Calculated properties

Crystal, Space group, System, Theory, Result
MgCd2ZnS4, Pmmm, at 3 GPa, DFT-PBE, calculated minimum direct band gap 0.393 eV
ordered AlP0.5As0.5, P3m1, -, r²SCAN+D3(BJ), volume per atom 21.5 Å^3/atom